Simulation summary

compound	symmetry	case	method	remark	result
NiTa2Se6	C2/m	-	r²SCAN+rVV10	-	shortest Ni–neighbor distance in the first coordination shell 2.313 Å; distance from nickel to the furthest atom in its first coordination sphere 2.326 Å
C32H30O8S2	P-1	at p = 0.5 GPa	LDA	-	calculated band gap 0.68 eV
Hf3TiO8	Cmmm	-	r2SCAN	-	calculated lowest direct bandgap 2.059 eV
Mg2HfZrIr2Ga2	P-4m2	-	BLYP	-	density of electronic states g(E) within roughly 0.2 eV on either side of the Fermi level 0.443 states/eV per atom
TiCo	Pm-3m	-2.4% [111] uniaxial strain	BEEF-vdW	-	energy relative to the unstrained structure 4.883 meV per atom; uniaxial tensile stress (negative in compression) -4.707 GPa
lutetium sulfide	R-3m	-	r2SCAN	-	reciprocal of the direction-averaged inverse hole effective mass 0.781 m0; median photon energy hν for optical transitions 6.166 eV
CoAu2SnIn	P3m1	spins alternating (10-11) planes	PBEsol	-	density of electronic states g(E) within roughly 0.4 eV on either side of the Fermi level 0.755 states/eV per atom; largest local spin magnetic moment μ_spin 0.461 Bohr magnetons; energy difference ΔE relative to the calculation started from ferromagnetic (FM) order 6.08 meV per Co atom
Hf3Ru4Zn	R-3m	-	r2SCAN	-	unit-cell edge length a 4.502 Å; c lattice constant 21.79 Å; mass density 13.09 g/cc; ⟨dNN⟩ 2.672 Å; shortest Ru–neighbor distance in the first coordination shell 2.640 Å; distance from ruthenium to the furthest atom in its first coordination sphere 3.184 Å
Nb2MoAl7Co	Cm	-	PET-OMat-S (machine-learned potential)	-	volume per atom 15.4 A^3/atom
Ti2RuFeO6	Cm	-	PBEsol	-	ΔEf -1.96 eV per atom
YRuAu	Imma	-	r2SCAN	-	calculated band gap 0.00 eV
ScTiP2	P4/mmm	-	OFR2	-	volume per atom 16.8 A^3/atom
TaPtS2Te2	P2/m	-	LDA (VWN)	-	density of electronic states g(E) within roughly 0.2 eV on either side of the Fermi level 0.550 states/eV per atom
NaAlSiSe4	I-4	on the lattice of NaAlSiS4	rSCAN	doubtful	conduction-band effective mass 0.45 m0
In4Ga2Se5S	P3m1	-	r²SCAN+D3(BJ)	-	volume per atom 27.3 A^3/atom
TiO3	Cmcm	-	rev-vdW-DF2	-	minimum optical phonon frequency ω_min at the Γ point (imaginary modes negative) 139.3 cm⁻¹
Cu2HgGeSe2Te2	Amm2	+1.2% [100] uniaxial strain	r2SCAN	-	distance from copper to the furthest atom in its first coordination sphere 2.580 Å; average strain perpendicular to the loading direction -0.407 %
BeGa2SiN4	I-42m	-	PET-OMat-S (machine-learned potential)	-	ΔEf -0.85 eV per atom
Mo4Rh8Co3Ru	Cm	-	MACE-MPA-0 (machine-learned potential)	without LO-TO splitting	highest-frequency Γ mode without LO–TO splitting 241 cm⁻¹
Bi2RuTiO6	C2/m	at p = 16 GPa	PET-OMat-S (machine-learned potential)	-	volume per atom 11.6 A^3/atom
MgFe6As4	P-6m2	-	PET-OMat-S (machine-learned potential)	-	ΔEf -0.15 eV per atom
iron thiogallate	P-3m1	spin-polarized, FM	SOGGA11	doubtful: it includes the strain energy of another functional's geometry	ΔEf -0.42 eV per atom
Ti3Co5Al2	P4/mmm	biaxially strained by +1.2% in the (001) plane	PBEsol	doubtful	net magnetic moment μ 0.20 μB per atom
Ag2GeS3	Cmc21	+0.8% biaxial strain in the (100) plane	r2SCAN	-	conduction-band effective mass 0.17 m0
TiTe3	P4/mmm	+2% biaxial strain in the (110) plane	SCAN+rVV10	-	calculated band gap 0.00 eV
Y3PtZn2	P-3m1	-	r2SCAN	-	ΔEf -0.73 eV per atom
RbKC2O2	Cmcm	[010] axis strained by +3%, remaining dimensions unchanged	mBJ	doubtful	reciprocal of the direction-averaged inverse hole effective mass 4.445 m0
Sc2SiSe	R-3m	-	SCAN+rVV10	-	density of electronic states g(E) within roughly 0.2 eV on either side of the Fermi level 0.190 states/eV per atom; mean Fermi speed 5.557 10⁵ m/s
Hg2Zn5S7	I-4m2	-	Stillinger-Weber (force field)	-	elastic tensor component C44 21.97 GPa; ν_VRH 0.369; polycrystalline longitudinal sound velocity 4.432 km s⁻¹; speed of sound (shear waves, polycrystal) 2.021 km s⁻¹; Debye characteristic temperature from elastic data 244.9 K
MgZn7O8	Cm	biaxially strained by +1.6% in the (100) plane	vdW-DF-C09	-	conduction-band effective mass 0.18 m0
BaGe7P12	R-3	-	PBEsol	-	elastic tensor component C13 18.92 GPa; elastic tensor component C33 85.83 GPa; elastic tensor component C44 28.25 GPa; ν_VRH 0.201; polycrystalline longitudinal sound velocity 4.787 km s⁻¹; speed of sound (shear waves, polycrystal) 2.928 km s⁻¹
WC-type niobium nitride	-	-	PBEsol+DMFT	-	largest persistent d-electron local moment in the paramagnet 0.000 Bohr magnetons; highest instantaneous on-site magnetic moment of the d electrons 1.567 Bohr magnetons